Simulation summary

## orthorhombic Zr$_3$Se (No. 63), +4.5% uniaxial strain along [010]
GGA-PBEsol results
average volume per atom: 20 Å3/atom

## monoclinic Zn$_3$AsCl$_2$Br (No. 6)
GGA-PBEsol results
ΔH$_f$: -0.7 eV per atom

## NaPuCO₅ (P6₃/mmc, #194), +3.6% equibiaxial strain in (112̄0), other strain components zero
HSE results
net spin moment: 0.4 Bohr magnetons per atom

## monoclinic La$_3$Ru$_2$Pb$_3$ (No. 12)
LDA results
remark: doubtful: it includes the strain energy of another functional's geometry
ΔH$_f$: -0.4 eV per atom